Computed values

compound  case  method  remark  result
hydroxylated α-Al2O3(0001), with 15.3 bridging OH per nm²  O atom (in H2HfO2; bonded to H and Hf; one of 2 alike) of the adsorbed product of the step O-H* + O-Hf(OH)3* → (O)2Hf(OH)2* + H2O (earlier: HfCl4 binds at O-H and loses Cl as HCl, then H2O replaces the grafted group's Cl with OH, releasing HCl (three times)), coverage 0.73 per nm²  r²SCAN+rVV10  the product may have lower forms  bond distance R(O–H) 0.96 Å; bond distance R(O–Hf) 2.00 Å; perpendicular height above the outermost heavy atom of the adsorbate-free substrate 2.8 Å
amorphous SiO$_{2}$ surface with Si-CH$_{3}$ species at an areal density of 4.1 nm⁻²  O atom (in C11H20O2; bonded to H and C; donating an H bond to O) of reacted 2,2,6,6-tetramethyl-3,5-heptanedione (enol) (turned into C12H23O2 (with CH3 from the slab, on Si)), coverage = 0.34/nm2  r²SCAN+rVV10  one small patch, and a learned potential made the glass; other products may be lower  bond distance R(O–H) 0.97 Å; bond distance R(O–C) 1.36 Å; H···O distance of the donated hydrogen bond 1.75 Å; perpendicular height above the outermost heavy atom of the adsorbate-free substrate -1.0 Å
Si(100)-(2×1), with one OH and one H on each dimer, and every OH on the same side of the row  surface O atom (bonded to H and Si, and to Ga of the adsorbate; donating an H bond to O; level with the adsorbate-free surface's top heavy atom) beside intact adsorbed GaEt3, coverage 0.85 per nm²  r²SCAN+rVV10  -  bond distance R(O–H) 0.97 Å; bond distance R(O–Si) 1.70 Å; O(surface)-Ga(adsorbate) bond distance 2.16 Å; H···O distance of the donated hydrogen bond 2.14 Å
hydroxylated m-HfO$_{2}$($\bar{1}$11) with terminal and bridging OH coverages of 2.3 and 2.3 nm⁻²  O atom (bonded to H and C, and to Hf of the surface; donating an H bond to O) of intact adsorbed acetylacetone (enol), coverage = 0.76/nm2  r²SCAN+rVV10  at best metastable, as a reacted form is lower; a bond of the surface opens  bond distance R(O–H) 0.99 Å; bond distance R(O–C) 1.48 Å; O–Hf bond length to the surface 2.32 Å; H···O distance of the donated hydrogen bond 1.73 Å; perpendicular height above the outermost heavy atom of the adsorbate-free substrate 0.3 Å